{"compound": "amorphous In-Ga-Zn-O (In:Ga:Zn = 2:3:1)", "system": "In atom (bonded to 5 O; to 6 O without the defect; 2.36 Å from the defect) at an O vacancy holding one H (charge -1; as H on metal; the missing O was bonded to 2 In and 1 Ga; nearest metals In at 1.6 Å, Ga at 2.4 Å, In at 2.4 Å, Ga at 2.8 Å and Zn at 3.1 Å)", "method": "r2SCAN meta-GGA", "remark": "not checked against measurements; a learned potential made the glass; metals trap two of the electrons, and in HSE06 such forms are almost never as stable as charge +1; without the cell's charged background, about 0.2 eV higher per unit of positive charge; with the core hole its sign may differ", "In 1s binding energy shift without final-state effects, relative to the In average in the defect-free film [eV]": 0.16, "initial-state ΔBE(In 1s) vs. the same atom without the defect [eV]": 0.34}
{"compound": "bare Al(111)", "system": "C atom (in CH3; bonded to 3 H, and to Al of the surface; one of 2 alike) of the adsorbed product of the step AlMe2* → AlMe* + Me* (earlier: AlMe3 monomer dissociates at its bond to Me), coverage 0.91 per nm²", "method": "r2SCAN ΔSCF on r2SCAN+rVV10 geometries", "remark": "its lab check passed, but had no case like this; the product may have lower forms", "BE(C 1s) relative to the Fermi edge with single-line experimental calibration [eV]": 283.09}
{"compound": "SiH2I* → SiHI* + H* on Si-terminated HfSi(210) (b < c < a)", "method": "harmonic transition-state theory on optB88-vdW//rev-vdW-DF2", "remark": "the same calculation in rev-vdW-DF2 missed its lab check on barriers; the barrier may be far too high, as the path may not begin at the reactant's lowest pose", "200 °C forward rate constant, log10(k/s⁻¹)": 8.0, "300 °C forward rate constant, log10(k/s⁻¹)": 8.9, "400 °C forward rate constant, log10(k/s⁻¹)": 9.5, "log10 k_b (s⁻¹ per site, unit coverages) at 300 °C": 9.9}
{"compound": "near-interface V_O–H defect in the a-Al2O3/β-Ga2O3(-201) stack", "system": "1.4 Å into the a-Al2O3 from interface 1", "method": "HSE06 hybrid DFT", "remark": "one site in one model; the passivant doesn't stay bonded at the defect; its depth differs with its charge", "total spin magnetisation in charge state +3 [Bohr magnetons]": 0.00, "shortest bond length of the H atom, to O, charge state +3 [Å]": 0.969, "IAO charge of the H atom, charge state +3 [e]": 0.40}